formula	space group	case	expt.	functional	result
Hf3WN6	I212121	ISPIN = 1	-	r²SCAN	density 10.91 g/cm³; cohesive energy 7.03 eV/atom
AlC	R-3m	-	-	r2SCAN+rVV10	density 2.83 g/cm³; energy above competing phases 67 meV/atom; cohesive energy 5.86 eV/atom
Mg3Mn2N4	P2/m	-	-	r²SCAN	density 3.91 g/cm³; energy above competing phases 179 meV/atom; cohesive energy 4.07 eV/atom; states at Fermi level 0.19 per eV per atom
MnAl2VS5	P2/m	-	-	r²SCAN	density 2.98 g/cm³; energy above competing phases 45 meV/atom; cohesive energy 4.53 eV/atom
Ta2CO7	P-1	-	-	r2SCAN+rVV10	density 6.64 g/cm³; energy above competing phases 47 meV/atom; cohesive energy 6.99 eV/atom
KNaTiF6	P4/nmm	-	-	r²SCAN	density 2.62 g/cm³; energy above competing phases 0 meV/atom; cohesive energy 4.82 eV/atom
NiSnO3	R-3	-	-	r2SCAN+U+rVV10	density 6.77 g/cm³
Ti5Si2O	Pnma	-	-	r²SCAN	density 4.62 g/cm³; energy above competing phases 38 meV/atom; cohesive energy 5.68 eV/atom; states at Fermi level 0.42 per eV per atom
Co3S4	Fd-3m	-	density 4.85 g/cm³ (linnaeite, calculated from X-ray cell)	r²SCAN	density 4.80 g/cm³; energy above competing phases -43 meV/atom; cohesive energy 4.23 eV/atom
NiHfTe4	P21/m	-	-	r2SCAN+rVV10	density 7.84 g/cm³; energy above competing phases 116 meV/atom; cohesive energy 4.10 eV/atom; states at Fermi level 0.40 per eV per atom
CaGdTiNbO6	Cc	-	-	r²SCAN	density 6.02 g/cm³; energy above competing phases 95 meV/atom; cohesive energy 6.68 eV/atom; states at Fermi level 0.19 per eV per atom
Mn2GeTaSe6	P3	-	-	r2SCAN+rVV10	density 6.18 g/cm³; energy above competing phases 55 meV/atom; cohesive energy 4.24 eV/atom; states at Fermi level 0.30 per eV per atom
Sr4Fe6O12Te	I-43m	-	-	r²SCAN	density 3.68 g/cm³; energy above competing phases 30 meV/atom; cohesive energy 5.22 eV/atom
LaCuSb2O5	P21	no spin	-	r2SCAN+rVV10	density 6.38 g/cm³; cohesive energy 5.09 eV/atom
Be2P	Fm-3m	-	-	r²SCAN	density 2.35 g/cm³; energy above competing phases 484 meV/atom; cohesive energy 3.45 eV/atom; states at Fermi level 0.42 per eV per atom
TiTa3C4	Pm-3m	-	-	r²SCAN	density 12.17 g/cm³; energy above competing phases 1 meV/atom; cohesive energy 8.19 eV/atom; states at Fermi level 0.29 per eV per atom
β-cristobalite AlPO4	-	-	AlPO4 (phase not stated): density 2.59 g/cm³ (288 to 298 K)	r²SCAN	density 1.93 g/cm³; energy above competing phases 26 meV/atom; cohesive energy 5.89 eV/atom
Ir3BSb	P21/m	-	-	r2SCAN+rVV10	density 15.39 g/cm³; energy above competing phases 181 meV/atom; cohesive energy 6.44 eV/atom; states at Fermi level 0.41 per eV per atom
NaReSiO6	P21/c	-	-	r²SCAN	density 4.20 g/cm³; energy above competing phases 40 meV/atom; cohesive energy 5.66 eV/atom
Rh4O3	R32	-	-	r²SCAN	density 9.42 g/cm³; energy above competing phases 72 meV/atom; cohesive energy 4.89 eV/atom; states at Fermi level 0.39 per eV per atom
Ti2WO7	Cmmm	-	-	r2SCAN+rVV10	density 4.95 g/cm³; energy above competing phases 225 meV/atom; cohesive energy 6.55 eV/atom
K2NiC25N(PF6)F4	P1	-	-	r2SCAN+rVV10	density 2.16 g/cm³; energy above competing phases 96 meV/atom; cohesive energy 6.33 eV/atom
Ti2CrSn4	P-1	-	-	r²SCAN	density 6.89 g/cm³; energy above competing phases 62 meV/atom; cohesive energy 3.85 eV/atom; states at Fermi level 0.54 per eV per atom
TiGeF6	R-3	-	-	r²SCAN	density 2.79 g/cm³; energy above competing phases -4 meV/atom; cohesive energy 4.80 eV/atom